| compound | case | method | remark | O 1s XPS binding energy shift (initial-state approximation) referenced to the mean of all O sites in the defect-free film [eV] | initial-state chemical shift of the O 1s XPS binding energy from the same atom's defect-free value [eV] |
|---|---|---|---|---|---|
| InGaZnO4 quenched into the amorphous state at 3 K ps⁻¹ | O atom (bonded to 3 In and 1 Ga; to 2 In and 1 Ga without the defect; 2.59 Å from the defect) at interstitial H (charge -1; as H on metal; nearest metals Zn at 1.8 Å, In at 2.0 Å, Zn at 2.1 Å, Ga at 3.1 Å and Ga at 3.4 Å) | r2SCAN | not checked against measurements; a learned potential made the glass; usually not the lowest form at this charge; includes a lasting rearrangement of the glass; without the cell's charged background, about 0.2 eV higher per unit of positive charge; with the core hole its sign may differ | 0.09 | 0.04 |